Simulation summary

Fe$_4$Co$_3$ (I4/mmm, #139) by PBEsol → electronic DOS in a window of about ±0.2 eV centered on the Fermi energy 0.764 states/eV per atom, spin polarization P close to the Fermi level -61.40 %, largest on-site spin moment 2.693 μB
Ti$_3$GaN (Cmcm, #63) by HSE06 → electronic DOS in a window of about ±0.2 eV centered on the Fermi energy 0.410 states/eV per atom